Task: estimate the r2SCAN result for HoRh2 in Fd-3m.
Answer: heat of formation -0.82 eV atom⁻¹

Task: estimate the r2SCAN result for Cr₂Cu₅Ga₃ in P2₁/m, monoclinic.
Answer: heat of formation -0.09 eV atom⁻¹